RPBE gives diffusive transport of bismuth along the Cu(111)/TiN(111) coincidence interface (TiN terminated by Ti) (near-coincidence 4:3 cell, rotated through 30°, TiN layer under -2.4% and -2.4% in-plane strain) (remark: the same calculation in r2SCAN missed its lab check; an idealized interface) a segregation energy, E_seg, with respect to the most stable bulk site in Cu (negative for attraction) of -0.47 eV.
RPBE predicts that B at the Σ7 (111) twist grain boundary in fcc Cu (0.86 solute atoms per nm²) (remark: the same calculation in r2SCAN missed its lab check) has a min. E_seg, E(most stable segregation site) − E(most stable site in bulk Cu) of -0.48 eV.